DFT results

According to a mean-field microkinetic model on rev-vdW-DF2 (worse than guessing on published processes), the thermal ALD cycle Ir(CH2CHCH2)3 / purge / (CH3)2NNH2 / purge for Ir on Ir(111) (doses: 10 Pa for 2 s then 100 Pa for 10 s, with 5 s purges) (remark: this model missed its lab check; the precursor already loosens a ligand as it lands; the model has no sink for the precursor's carbon, so any that stays limits growth; self-limited growth, with solid C favoured) has a net Ir loading per cycle at T = 200 °C of 0.27 atoms/nm² and a net Ir loading per cycle at T = 300 °C of 1.6 atoms/nm².